Calculated properties

Task: estimate the HISS result for interstitial F next to interstitial H in monoclinic HfO2 [P21/c] (net spin 1 μB at charge -1 and 0 μB at charge -2, in a metastable form at charge -1) (remark: one charge is never the lowest (negative U); the pair isn't bound at some charges; such values missed their lab check).
Answer: reorganization energy in charge state -1, from the optimized geometry of charge state -2 1.83 eV, S (q = -1, from the q = -2 geometry) 51, effective phonon energy ħΩ in charge state -1, along the -1/-2 configuration coordinate 33 meV, reorganization energy in charge state -2, from the optimized geometry of charge state -1 2.25 eV, S (q = -2, from the q = -1 geometry) 52 and effective phonon energy ħΩ in charge state -2, along the -1/-2 configuration coordinate 40 meV